With DFT-r2SCAN, we obtain for PdPtGe2 (Pmc2_1) a unscreened plasma energy of free electrons of 4.65 eV, a least unscreened plasma energy over polarisations of 4.07 eV, a lowest plasmon of 17.96 eV, a sunlight absorbed by an opaque piece of 43 %, a daylight through a 10 nm film of 20 % and a width of hyperbolic range of 0.00 eV. Calculations on LaSc4Ga5 (P4/mmm) with DFT-r2SCAN yield a unscreened plasma energy of free electrons of 3.30 eV, a least unscreened plasma energy over polarisations of 1.86 eV, a lowest plasmon of 13.75 eV, a plasmonic quality −ε1/ε2 at 633 nm of 0.05, a sunlight absorbed by an opaque piece of 40 % and a daylight through a 10 nm film of 19 %.